First-principles data

[GGA-PBE] Ca2SiCO6 (R32), +2.4% biaxial strain in the (0001) plane, other dimensions held: computed electronic band gap = 3.51 eV
[GGA-PBEsol] ZrHfLaKO₆ (F-43m, no. 216): volumetric mass density = 6.533 g cm⁻³, mean nearest-neighbour (NN) spacing = 2.216 Å, a-axis lattice constant = 8.207 Å, average of the 6 shortest interatomic distances from the Zr site = 2.061 Å
[LDA] Sn₂Ag₃Hf₃ (P4mm, no. 99): E_form = -0.22 eV atom⁻¹
[GGA-PBEsol] ZrTiPb₂O₆ (P4/mmm, no. 123) (remark: doubtful: it includes the strain energy of another functional's geometry): E_form = -2.41 eV atom⁻¹